formula	space group	method	remark	result	experimental value
NdAgCl4	I41/a, no. 88	r2SCAN meta-GGA	4f levels left out	calculated bandgap energy 3.70 eV	-
FeO (iron(II) oxide)	C2/m, no. 12	r2SCAN+U	-	mass per unit volume 5.74 g cm⁻³	FeO (Fm-3m): density = 5.99 g/cm³
TaMoSe4	Pm, no. 6	r2SCAN+rVV10	-	mass per unit volume 7.72 g cm⁻³; formation energy with respect to competing phases 13 meV/atom; cohesive energy Ec 5.03 eV/atom; electronic DOS g(EF) 0.45 per eV per atom	-
Hg3(HF2)F	C2/m, no. 12	r2SCAN+D4	-	net magnetization 0.00 Bohr magnetons per atom	-
MnThTe3	Cmcm, no. 63	r2SCAN+rVV10	-	net magnetization 0.00 Bohr magnetons per atom	-
PtAc6I10	P-1, no. 2	r2SCAN+rVV10	-	net magnetization 0.00 Bohr magnetons per atom	-
Ba3Ge4C2	Ibam, no. 72	r2SCAN+rVV10	-	ΔHf -0.48 eV/atom	-
CuAl2-type dichromium boride	-	r2SCAN meta-GGA	-	calculated bandgap energy 0.00 eV	band gap = 0 eV (tetragonal, metallic, no gap)
double perovskite Ca2CoWO6	-	DFT (PBE)	-	net magnetization 0.00 Bohr magnetons per atom	-
Cs2TlCl5	P4/mmm, no. 123	r2SCAN meta-GGA	-	ΔHf -1.65 eV/atom	-
Hf(AsO4)Cl	P4/nmm, no. 129	r2SCAN meta-GGA	-	ΔHf -2.26 eV/atom	-
Y3CI3	P-31m, no. 162	r2SCAN meta-GGA	-	atomic volume 30.6 A^3/atom	-
CuMn2O4	P2/m	r2SCAN+rVV10	-	ΔHf -1.71 eV/atom	-
Mn2TaAs2F3	Cm, no. 8	HSE06 hybrid DFT	-	calculated Eg (direct) 0.87 eV	-
Y5Cd4	I4/mmm, no. 139	r2SCAN meta-GGA	-	mass per unit volume 6.12 g cm⁻³; formation energy with respect to competing phases 9 meV/atom; cohesive energy Ec 3.11 eV/atom; electronic DOS g(EF) 0.73 per eV per atom	-
Sr2ZnSb2	Pmma, no. 51	r2SCAN+rVV10	-	ΔHf -0.98 eV/atom	-